Computed values

At the PBE0-D3(BJ) level, the gas-phase reaction AsCl2(SMe) → AsCl2 + SMe shows an As-L bond length in the reactant (L = leaving ligand, bound through S) of 2.209 Å, a total Wiberg-Mayer bond order to the dissociating ligand of 1.05, a relaxed force constant (1/compliance constant) of the scissile bond of 202 N/m, a q<sub>Bader</sub>(leaving ligand) in the reactant of -0.22 e and a non-ZPE-corrected dissociation energy to fragments in their unrelaxed geometries of 254 kJ mol⁻¹.